Relaxed structures from a DFT study of cleavage through a sheet of interstitial B in the (100) plane of TiN (Fm-3m); 2.79 B per nm² or 1 per 4 primitive cells of the plane, neutral cell, cut between atomic planes 2.12 Å apart, with Ti and N outermost on both sides

They can include metastable forms, forms that only their symmetry keeps from distorting, and reference structures, such as a clean host or a free molecule. Many lattices were held, and may come from another functional. Learned potentials proposed many of the starting structures, and made any amorphous part.

A slab (1 B, 24 N and 24 Ti atoms), relaxed in r2SCAN with the first 16 atoms held:
49
Lattice="5.9841 0 0 0 5.9841 0 0 0 23.1" pbc="T T F"
Ti 0 0 10.481
Ti 2.992 0 10.481
N 1.496 1.496 10.481
N 4.488 1.496 10.481
Ti 0 2.992 10.481
Ti 2.992 2.992 10.481
N 1.496 4.488 10.481
N 4.488 4.488 10.481
N 0 0 12.597
N 2.992 0 12.597
Ti 1.496 1.496 12.597
Ti 4.488 1.496 12.597
N 0 2.992 12.597
N 2.992 2.992 12.597
Ti 1.496 4.488 12.597
Ti 4.488 4.488 12.597
N 1.496 1.495 6.203
N 4.489 1.495 6.203
N 1.496 4.489 6.203
N 4.489 4.489 6.203
Ti 0 0 6.363
Ti 2.992 0 6.361
Ti 0 2.992 6.361
Ti 2.992 2.992 6.365
N 0 0 8.348
N 2.992 2.992 8.349
N 2.992 0 8.362
Ti 1.497 1.497 8.373
Ti 4.487 1.497 8.373
N 0 2.992 8.362
Ti 1.497 4.487 8.373
Ti 4.487 4.487 8.373
Ti 2.992 0 14.694
N 1.499 1.499 14.747
N 4.485 1.499 14.747
Ti 0 2.992 14.694
Ti 2.992 2.992 14.673
N 1.499 4.485 14.747
N 4.485 4.485 14.747
Ti 0 0 14.763
N 0 0 16.693
N 2.992 0 16.82
Ti 1.52 1.52 16.801
Ti 4.464 1.52 16.801
N 0 2.992 16.82
Ti 1.52 4.464 16.801
Ti 4.464 4.464 16.801
N 2.992 2.992 16.92
B 0 0 18.08

A periodic cell of the crystal with a sheet of the guest (1 B, 24 N and 24 Ti atoms), relaxed in r2SCAN:
49
Lattice="5.9841 0 0 0 5.9841 0 0 0 12.8461" pbc="T T T"
B 1.14 2.988 0.176
N 1.382 1.685 0.954
N 1.382 4.291 0.954
N 4.43 1.43 1.087
Ti 3.094 2.988 1.118
N 4.43 4.546 1.087
Ti 3.002 5.98 1.068
Ti 5.942 5.98 1.062
Ti 5.613 2.988 1.413
Ti 1.472 1.483 3.236
N 2.951 2.988 3.224
Ti 1.472 4.493 3.236
N 2.929 5.98 3.193
N 5.954 5.98 3.214
Ti 4.419 1.444 3.27
N 5.927 2.988 3.338
Ti 4.419 4.532 3.27
N 1.489 1.489 5.347
Ti 2.978 2.988 5.347
N 1.489 4.487 5.347
Ti 0.001 5.98 5.342
Ti 2.976 5.98 5.318
N 4.476 1.486 5.376
Ti 5.983 2.988 5.361
N 4.476 4.49 5.376
Ti 1.518 1.496 7.484
Ti 4.518 1.496 7.489
N 0.026 2.988 7.482
N 3.019 2.988 7.469
Ti 1.518 4.48 7.484
Ti 4.518 4.48 7.489
N 0.021 5.98 7.467
N 3.018 5.98 7.454
N 1.554 1.489 9.56
N 4.555 1.5 9.611
Ti 0.042 2.988 9.564
Ti 3.065 2.988 9.587
N 1.554 4.486 9.56
N 4.555 4.476 9.611
Ti 0.039 5.98 9.594
Ti 3.078 5.98 9.596
Ti 1.634 1.377 11.582
Ti 1.634 4.599 11.582
Ti 4.515 1.457 11.724
N 3.098 2.988 11.711
Ti 4.515 4.519 11.724
N 0.063 5.98 11.742
N 3.092 5.98 11.746
N 0.157 2.988 11.901
